Calculated properties

AgNi$_2$Au$_2$Sn in Imm2
functional: DFT-PBEsol
remark: doubtful: the cell and its end members may not have kept one structure
energy relative to the composition-weighted average of AgNi$_4$Sn and AgAu$_4$Sn in their F$\bar{4}$3m forms: 34.96 meV per atom